amorphous indium hafnium zinc oxide (In:Hf:Zn = 3:1:2 in atomic ratio) with interstitial hydrogen, charge -1, as a hydroxyl whose O is bonded to In at 2.18 Å, In at 2.22 Å, with the next O 2.87 Å from H
functional: r2SCAN
remark: a learned potential made the glass; this method's wavenumbers just missed their lab check
harmonic O-H stretching frequency: 3553 cm^-1
d(O–H): 0.972 Å
q$_{Bader}$(H): 0.51 e

amorphous indium tin zinc oxide (In:Sn:Zn = 1:1:1 in atomic ratio) with interstitial hydrogen, charge -1, as a hydroxyl whose O is bonded to Zn at 1.99 Å, In at 2.25 Å, In at 2.38 Å, with the next O 1.91 Å from H
functional: r2SCAN
remark: a learned potential made the glass; this method's wavenumbers just missed their lab check
harmonic O-H stretching frequency: 3397 cm^-1
d(O–H): 0.982 Å
q$_{Bader}$(H): 0.60 e

interstitial H in amorphous In-Ga oxide (In:Ga = 3:1), charge +1, as a hydroxyl whose O is bonded to In at 2.16 Å, In at 2.36 Å, In at 2.47 Å, with the next O 1.98 Å from H
functional: r2SCAN
remark: a learned potential made the glass; this method's wavenumbers just missed their lab check
harmonic O-H stretching frequency: 3466 cm^-1
d(O–H): 0.979 Å
q$_{Bader}$(H): 0.60 e

hydrogen interstitial (H_i) in amorphous In-Sc oxide with In:Sc = 5:1, charge -1, as a hydroxyl whose O is bonded to Sc at 2.17 Å, Sc at 2.17 Å, In at 2.32 Å, with the next O 1.97 Å from H
functional: r2SCAN
remark: a learned potential made the glass; this method's wavenumbers just missed their lab check
harmonic O-H stretching frequency: 3476 cm^-1
d(O–H): 0.977 Å
q$_{Bader}$(H): 0.59 e